r²SCAN+rVV10 gives intermetallic Mn2Cd5Ga in #55 a net spin moment of 0.94 Bohr magnetons per atom. HSE predicts that magnesium cadmium mercury sulfide (MgCdHgS3) in #20 has a ΔE_f of -0.83 eV atom⁻¹. r²SCAN predicts that molybdenum cobalt nickel silicide (MoCoNi2Si5) in #44 (-1% biaxial strain in the (100) plane) has a longest Co bond length in the first coordination shell of 2.383 angstrom and a strain along the (100) plane normal of 0.794 %. GGA-PBEsol predicts that rhodium silicide (Rh7Si) in #225 (remark: without LO-TO splitting) has an ω_max(Γ) of 288 1/cm. r²SCAN-L predicts that intermetallic Ag7Ga2 in #164 (-1% uniaxial strain along [0001]) has a V/N of 17.5 Å³/atom. HSE predicts that aluminum silver molybdenum oxide (AlAgMo2O8) in #164 (on the lattice of ScAgMo2O8) has a ⟨d_NN⟩ of 1.851 angstrom and an average nearest-neighbor distance at the 6-coordinate Al site of 1.954 angstrom. r²SCAN gives hafnium germanide (Hf5Ge3) in #193 (-1% biaxial strain in the (0001) plane) a DOS within ~0.4 eV of E_F of 0.462 states/eV per atom, a strain energy per atom of 4.603 meV/atom and an avg. in-plane stress (+ = tension) of -3.799 GPa. GGA-PBEsol gives barium scandium titanium oxide (BaScTi2O6) in #123 a DOS within ~0.2 eV of E_F of 0.369 states/eV per atom, a spin polarization around the Fermi energy of 12.87 % and a highest spin magnetic moment among all atomic sites of 0.130 Bohr magnetons. PET-OMat-S (machine-learned potential) predicts that intermetallic MoRh4Cu in #97 has an elastic stiffness coefficient c11 of 232.7 GPa, an elastic stiffness coefficient c12 of 274.1 GPa, an elastic stiffness coefficient c13 of 160.4 GPa, an elastic stiffness coefficient c33 of 279.7 GPa and an elastic stiffness coefficient c44 of 14.85 GPa. r²SCAN-L predicts that Ti2MoGe2Si4 in #21 (-0.75% biaxial strain in the (100) plane) has a DOS within ~0.2 eV of E_F of 0.296 states/eV per atom. GGA-PBEsol gives intermetallic TiFeAl in #107 a V/N of 13.3 Å³/atom. r²SCAN+rVV10 gives tungsten telluride (WTe3) in #63 a calculated band-gap energy of 0.00 eV. HSE predicts that calcium titanium oxide (Ca2Ti2O5) in #123 has a DOS within ~0.2 eV of E_F of 0.112 states/eV per atom, a G_H of 71.42 GPa, a Young's modulus E in the Hill approximation of 186.1 GPa, an elastic stiffness coefficient c11 of 347.6 GPa, an elastic stiffness coefficient c12 of 167.4 GPa and an elastic stiffness coefficient c13 of 75.26 GPa. r²SCAN predicts that PdPt2Sb2 in R-3m (+2% uniaxial strain along [11-20], other dimensions held) has a ⟨d_NN⟩ of 2.662 angstrom, a shortest center-to-vertex distance in the Sb coordination polyhedron of 2.630 angstrom and a longest Sb bond length in the first coordination shell of 2.846 angstrom. HISS predicts that lanthanum dysprosium copper silicide (LaDyCu2Si2) in #164 has a spin polarization around the Fermi energy of -83.48 % and a highest spin magnetic moment among all atomic sites of 4.677 Bohr magnetons. GGA-PBEsol gives intermetallic FeRh3Ni3 in #107 (on the lattice of FeCo3Ni3) a net spin moment of 0.41 Bohr magnetons per atom. vdW-DF2 gives intermetallic Pt2Co3Ni2Al7 in #10 (+1.5% shear strain between [010] and [100]) a net spin moment of 0.17 Bohr magnetons per atom. MACE-MPA-0+D3(BJ) (machine-learned potential) gives orthorhombic perovskite magnesium metagermanate a softest optical mode frequency at q = 0 (negative if unstable) of -38.26 1/cm. vdW-DF predicts that intermetallic Au3Ag in #139 has a bulk modulus B_0 of 104 GPa. HSE predicts that Sn2MoS2Se4 in P3m1 has a calculated band-gap energy of 0.00 eV. r²SCAN+rVV10 gives Nb4Te7Se in Cm a crystallographic density D_x of 6.903 g/cm3, a ⟨d_NN⟩ of 2.740 angstrom, a cell parameter a of 28.49 angstrom, a unit cell dimension b of 3.660 angstrom, a lattice parameter c of 6.350 angstrom and a β (conventional cell) of 102.5 degrees. r²SCAN gives AuInGeSe2S2 in #5 (+0.8% uniaxial strain along [100]) a calculated minimum direct band gap of 1.209 eV. SevenNet-0 (machine-learned potential) predicts that Co2N in Pbcn has a ΔE_f of 0.05 eV atom⁻¹. r²SCAN gives SrZn2Sb2 in P-3m1 (+1.2% uniaxial strain along [1-100]) an average transverse strain of -0.299 %.